Calculated properties

orthorhombic Al1 Si2 Y2 (Immm, No. 71) by PBEsol, quasi-harmonic to first order => mean linear thermal expansion at 300 K by PBEsol 10.5 10⁻⁶/K, mean linear thermal expansion from 300 to 1000 K by PBEsol 11.4 10⁻⁶/K, mean Grüneisen parameter at 300 K by PBEsol 1.51, thermal pressure coefficient at 300 K by PBEsol 2.88 MPa/K
SrLaAlO4 (I4mm) by PBEsol, quasi-harmonic to first order => mean linear thermal expansion at 300 K by PBEsol 10.8 10⁻⁶/K, mean linear thermal expansion from 300 to 1000 K by PBEsol 12.2 10⁻⁶/K, mean Grüneisen parameter at 300 K by PBEsol 1.90; vs experimental value: SrLaAlO4 (tetragonal, I4/mmm): linear thermal expansion coefficient 10.05 10⁻⁶/K
hexagonal As1 Sb3 Zr5 (P63/mcm, No. 193) by PBEsol, quasi-harmonic to first order => mean linear thermal expansion at 300 K by PBEsol 10.4 10⁻⁶/K, mean linear thermal expansion from 300 to 1000 K by PBEsol 10.9 10⁻⁶/K, mean Grüneisen parameter at 300 K by PBEsol 1.95, thermal pressure coefficient at 300 K by PBEsol 3.78 MPa/K
huebnerite MnWO4 by PBEsol, quasi-harmonic to first order => mean linear thermal expansion at 300 K by PBEsol 8.6 10⁻⁶/K, mean linear thermal expansion from 300 to 1000 K by PBEsol 9.6 10⁻⁶/K, mean Grüneisen parameter at 300 K by PBEsol 1.17, thermal pressure coefficient at 300 K by PBEsol 3.33 MPa/K; vs experimental value: linear thermal expansion coefficient 7.7 10⁻⁶/K
orthorhombic Ba2 Bi3 (Immm, No. 71) by PBEsol, quasi-harmonic to first order => mean linear thermal expansion at 300 K by PBEsol 18.6 10⁻⁶/K, mean Grüneisen parameter at 300 K by PBEsol 1.81, thermal pressure coefficient at 300 K by PBEsol 2.00 MPa/K
Y2PaNH4 (R3m) by PBEsol, quasi-harmonic to first order => mean linear thermal expansion at 300 K by PBEsol 6.8 10⁻⁶/K, mean linear thermal expansion from 300 to 1000 K by PBEsol 10.2 10⁻⁶/K, mean Grüneisen parameter at 300 K by PBEsol 1.21
B2 NiGa by PBEsol, quasi-harmonic to first order => mean linear thermal expansion at 300 K by PBEsol 17.5 10⁻⁶/K, mean linear thermal expansion from 300 to 1000 K by PBEsol 18.2 10⁻⁶/K, mean Grüneisen parameter at 300 K by PBEsol 2.69, thermal pressure coefficient at 300 K by PBEsol 8.99 MPa/K; vs experimental value: linear thermal expansion coefficient 15.7 10⁻⁶/K (293 K, provisional recommended values)
MgPd6SnB (F-43m) by PBEsol, quasi-harmonic to first order => mean linear thermal expansion at 300 K by PBEsol 12.1 10⁻⁶/K, mean linear thermal expansion from 300 to 1000 K by PBEsol 12.8 10⁻⁶/K, mean Grüneisen parameter at 300 K by PBEsol 2.29, thermal pressure coefficient at 300 K by PBEsol 5.97 MPa/K
tetragonal Ag1 Na1 Te1 (P4/nmm, No. 129) by PBEsol, quasi-harmonic to first order => mean linear thermal expansion at 300 K by PBEsol 34.8 10⁻⁶/K, mean Grüneisen parameter at 300 K by PBEsol 2.05, thermal pressure coefficient at 300 K by PBEsol 3.33 MPa/K
TbTl9 (Cmmm) by PBEsol, quasi-harmonic to first order => mean linear thermal expansion at 300 K by PBEsol 27.7 10⁻⁶/K, mean Grüneisen parameter at 300 K by PBEsol 2.20, thermal pressure coefficient at 300 K by PBEsol 3.34 MPa/K
tetragonal P2 Pd1 (I-42d, No. 122) by PBEsol, quasi-harmonic to first order => mean linear thermal expansion at 300 K by PBEsol 5.6 10⁻⁶/K, mean linear thermal expansion from 300 to 1000 K by PBEsol 6.4 10⁻⁶/K, mean Grüneisen parameter at 300 K by PBEsol 0.96
cubic Mo3 Sb7 (Im-3m, No. 229) by PBEsol, quasi-harmonic to first order => mean linear thermal expansion at 300 K by PBEsol 8.5 10⁻⁶/K, mean linear thermal expansion from 300 to 1000 K by PBEsol 8.8 10⁻⁶/K, mean Grüneisen parameter at 300 K by PBEsol 1.63, thermal pressure coefficient at 300 K by PBEsol 3.05 MPa/K
cubic Ba2 O6 W1 Zn1 (Fm-3m, No. 225) by PBEsol, quasi-harmonic to first order => mean linear thermal expansion at 300 K by PBEsol 11.7 10⁻⁶/K, mean linear thermal expansion from 300 to 1000 K by PBEsol 12.9 10⁻⁶/K, mean Grüneisen parameter at 300 K by PBEsol 1.90
orthorhombic H1 O1 Rb1 (Cmc21, No. 36) by PBEsol, quasi-harmonic to first order => mean linear thermal expansion at 300 K by PBEsol 48.0 10⁻⁶/K, mean Grüneisen parameter at 300 K by PBEsol 1.93
hexagonal Ca1 Cu1 Sb1 (P-62m, No. 189) by PBEsol, quasi-harmonic to first order => mean linear thermal expansion at 300 K by PBEsol 21.5 10⁻⁶/K, mean Grüneisen parameter at 300 K by PBEsol 2.14